First-principles data

Q: What does RS-DDH give for CBrF3 (space group Cmc21)?
A: The computed smallest valence-to-conduction band gap at the same k-point is 9.370 eV.